Simulation summary

Task: estimate the r2SCAN result for Ge3Si in #115 (uniaxial [001] strain of +4.5%).
Answer: lattice constant a 3.925 Å, lattice constant c 5.857 Å, density 4.527 g/cm³, mean distance to the nearest neighbour 2.439 Å, shortest distance from Si to its first shell of neighbours 2.429 Å and longest distance from Si to its first shell of neighbours 2.429 Å

Q: What does PBEsol give for CuRh in #164?
A: The volume is 13 Å³ per atom.

Q: What does WC give for rock-salt BaTe in #225?
A: The hole mass (harmonic mean over directions) is 0.346 m_e.

Task: estimate the PBE+SOC result for rock-salt HfB.
Answer: calculated band gap 0.0 eV
In the lab, it shows a band gap of 0 eV (cubic, a metal, no gap).

Task: estimate the GW (G₀W₀@PBE) result for MgZnO2 in #187.
Answer: calculated band gap 3.0 eV
In experiments on Mg0.5Zn0.5O (alloy), the band gap is 4.5 eV (film, metastable solid solution).

Q: What does PBEsol give for CuRu3Al2 in #164?
A: The bulk modulus is 227 GPa.

Task: estimate the TASK result for B1 CaSe ((001) biaxial strain, ε = -2%) (remark: doubtful).
Answer: mean electron effective mass 0.39 electron masses

Task: estimate the PET-OMAD-S (machine-learned potential) result for rutile GeO2 (remark: without LO-TO splitting).
Answer: highest zone-center phonon frequency 810 cm⁻¹
In experiments on it, the highest zone-centre phonon is 870 cm⁻¹ (rutile, single crystal, B2g, Raman).